Simulation summary

compound & method & result \\
\hline
Σ11(113) molybdenum grain boundary with carbon segregated to interstices 1 and 2 & PET-MAD (a learned potential) & mean segregation energy ΔE$_{seg}$ per point defect -1.89 eV; γ$_{GB}$ -0.0679 J/m^2; grain boundary expansion 0.402 Å \\
Σ13(510) grain boundary in Cu with vacancies at both the loose site and the tight site & PET-MAD (a learned potential) & mean segregation energy ΔE$_{seg}$ per point defect -0.403 eV; grain boundary expansion 0.708 Å \\